According to r2SCAN meta-GGA, Zn2SSe in P-4m2 (+2.4% biaxial strain in the (001) plane, other dimensions held) has an energy difference ΔE with respect to the unstrained lattice of 11.30 meV/atom and a mean in-plane stress σ_∥ (positive = tensile) of 3.393 GPa.
According to GGA-PBEsol, BaY2O4 in Fd-3m (biaxial ε_∥ = +1.5%, (110) plane) has an energy difference ΔE with respect to the unstrained lattice of 3.821 meV/atom and a mean in-plane stress σ_∥ (positive = tensile) of 2.547 GPa.
At the GGA-PBEsol level, TaNO in C2/m (biaxial ε_∥ = +1.2%, (100) plane) shows an energy difference ΔE with respect to the unstrained lattice of 4.243 meV/atom and a mean in-plane stress σ_∥ (positive = tensile) of 4.229 GPa.
According to r2SCAN+rVV10, 2H-WSe2 (-2% [0001] uniaxial strain) has an energy difference ΔE with respect to the unstrained lattice of 1.504 meV/atom and a stress along the uniaxial loading direction (positive for tension) of -1.135 GPa.
According to GAM, MgZn3Se3Te in Amm2 (biaxial ε_∥ = -1.5%, (001) plane) has an energy difference ΔE with respect to the unstrained lattice of 2.543 meV/atom and a mean in-plane stress σ_∥ (positive = tensile) of -0.944 GPa.
At the SevenNet-0 (machine-learned potential) level, Ge5Si2C in P3m1 (-0.75% uniaxial strain along [11-20]) shows an energy difference ΔE with respect to the unstrained lattice of 0.179 meV/atom and a stress along the uniaxial loading direction (positive for tension) of -0.394 GPa.
According to HSE06 hybrid DFT, D03 Fe3Si (-2.4% [110] uniaxial strain) (remark: doubtful: the reference from which the result counts may be unsound) has an energy difference ΔE with respect to the unstrained lattice of -48.78 meV/atom and a stress along the uniaxial loading direction (positive for tension) of 7.359 GPa.
According to GGA-PBEsol, CaWO4 in I41/a (+3% uniaxial strain along [001], other dimensions held) has an energy difference ΔE with respect to the unstrained lattice of 4.293 meV/atom and a stress along the uniaxial loading direction (positive for tension) of 3.437 GPa.